Computed values

Crystal & Symmetry & System & Theory & Strain normal to the (0001) plane [%] \\
\hline
V2Te3 & R-3 & -1% biaxial strain in the (0001) plane & GGA-PBE & 0.966 \\
AlGaInN3 & P3m1 & (0001) biaxial strain, ε = +0.75% & GGA-PBEsol & -0.440 \\
magnesium tin nitride & P3m1 & (0001) biaxial strain, ε = -2% & GGA-PBE & 1.255 \\
BiSbTe3 & R3m & -1.5% biaxial strain in the (0001) plane & PBE+D3(BJ) & 1.641 \\
BiSbSTe2 & R3m & -2.4% biaxial strain in the (0001) plane & PBE+D3(BJ) & 2.591 \\
Zr3Si3N8 & P-6 & (0001) biaxial strain, ε = -1.6% & GGA-PBE & 0.835 \\
trigonal GST-147 & - & (0001) biaxial strain, ε = -2% & rev-vdW-DF2 & 2.229 \\
LaHg2 & P6/mmm & -3% biaxial strain in the (0001) plane & r²SCAN & 4.843 \\
Co3PdGeSi3 & R3 & (0001) biaxial strain, ε = +1% & GGA-PBE & -0.787 \\
GaInS2 & R3m & (0001) biaxial strain, ε = +2% & PBE+D3(BJ) & -1.347 \\
AlGaO3 & R32 & (0001) biaxial strain, ε = -2% & GGA-PBEsol & 1.319 \\
Bi2Pb2Se5 & P-3m1 & (0001) biaxial strain, ε = -1% & rev-vdW-DF2 & 1.115 \\
CdMgSiGeO6 & R3 & (0001) biaxial strain, ε = +0.75% & GGA-PBE & -0.444 \\
Co5Pt2Cu & P3m1 & +0.5% biaxial strain in the (0001) plane & GGA-PBEsol & -0.346 \\
lead metaniobate & R3 & (0001) biaxial strain, ε = -0.5% & GGA-PBE & 0.069 \\
SnAl2MgO6 & P-3m1 & (0001) biaxial strain, ε = -3% & PBE+D3(BJ) & 3.678 \\